DFT results

ThOSe(001) (P4/nmm)/La2O2S(01-11) (P-3m1) by r2SCAN+rVV10 with HSE06 band edges -> valence-band offset (ThOSe minus La2O2S) 0.860 eV, conduction-band offset (ThOSe minus La2O2S) -1.91 eV